the reaction HCOOH* → COOH* + H* on Co(0001) by rev-vdW-DF2 (remark: this method missed its lab check; the barrier may be far too high, as the path may not begin at the reactant's lowest pose) -> energy barrier for the surface reaction from the adsorbed initial state 0.40 eV, transition-state energy relative to the gas-phase reactant -0.25 eV
transfer of the cyclo-CCHCHCHCH ligand from the Mo adatom of Mo(cyclo-CCHCHCHCH)* to the Mo(321) surface by harmonic transition-state theory on r²SCAN+rVV10//rev-vdW-DF2 (remark: the same calculation in rev-vdW-DF2 missed its lab check on barriers) -> log10 k_fwd (s⁻¹) at 200 °C 6.3, log10 k_fwd (s⁻¹) at 300 °C 7.5, log10 k_fwd (s⁻¹) at 400 °C 8.3, base-10 logarithm of the per-site reverse rate constant in s⁻¹ at 300 °C and unit coverages 8.7
gas-phase reaction SiH2(NHtBu)2 + NH3 → SiH2(NH2)(NHtBu) + tBuNH2 by PBE0-D3(BJ) (remark: not checked against measurements; the barrier from the reactants' complex may be much higher) -> one-step activation enthalpy at 298 K relative to the separated reactants 97.9 kJ/mol, activation entropy at 298 K and 1 bar for a single step, relative to separated reactants -166 J/(mol K)
amorphous In-Ga-Zn oxide (In:Ga:Zn = 1:3:2), In atom (neighbours O at 2.05, 2.14, 2.18, 2.18, 2.25 and 2.51 Å; nearest metal Ga at 2.93 Å; 5.22 Å from the defect) at an O vacancy holding one H (charge 0; as H on metal; the missing O was bonded to 3 Ga; nearest metals Ga at 1.9 Å, Ga at 1.9 Å, Ga at 2.0 Å, Ga at 3.3 Å and Ga at 3.3 Å) by LAK on r²SCAN geometries (remark: a learned potential made the glass; it may ionize in a larger cell; this form is never the stable one in HSE06) -> s-projected atomic spin population (PAW sphere) 0.009 electrons, p-orbital spin population in the atom's PAW sphere 0.003 electrons, d-orbital spin population in the atom's PAW sphere 0.001 electrons